crystal & space group & functional & volume [Å^3/atom] \\
\hline
Hf$_{5}$Zr$_{4}$C & P6$_{3}$/mmc & r2SCAN & 21.1 \\